DFT results

Calculations on monoclinic (P21/c) HfO2 with Sc on 3.12% of cation sites and F on 1.56% of anion sites (zero stress, one Hf31ScO63F special quasirandom structure (SQS)) with DFT (LDA) (remark: not checked against measurements) yield a one third of the trace of the optical dielectric tensor of 4.94.
With r²SCAN+rVV10, we obtain for a surface Ni atom (bonded to H, 6 Al and 4 Ni, and to Al of the adsorbate; 0.1 Å above the adsorbate-free surface's top heavy atom; one of 2 alike) beside intact adsorbed AlH3(NMe3) on pristine NiAl (110) facet (adsorption density 1.08 nm⁻²) a bond length d(Ni-H) of 1.54 Å, a shortest Ni–Al bond of 2.47 Å, a longest Ni-Al bond distance of 2.58 Å, a shortest Ni–Ni bond length of 2.87 Å, an upper end of the Ni–Ni bond-length range of 3.00 Å and a substrate–adsorbate bond distance d(Ni–Al) of 2.41 Å.
With ωB97X-D3(BJ), we obtain for gaseous ScCl2(SH)⁺ (doublet, cation of: dichloro(sulfanyl)scandium) a r(Sc-Cl) (center to ligand) of 2.207 Å, a Sc–S distance of 2.612 Å, an angle subtended at Sc by two Cl atoms of 119 degrees, a smallest chlorine–scandium–sulfur angle of 97 degrees and a maximum Cl-Sc-S angle of 99 degrees.
With ωB97M-V/SMD//B3LYP-D4 with no outer waters and a literature proton hydration energy, we obtain for the aqueous equilibrium [Bi(H2O)8]³⁺ ⇌ [Bi(OH)(H2O)5]²⁺ + 2 H2O + H⁺ (remark: this method missed its lab check; the method's mean absolute error on like measurements is 4.1 log units) a −log₁₀ Ka (T = 25 °C) of -4.0 and a standard reaction Gibbs energy at 25 °C of -22.7 kJ mol⁻¹.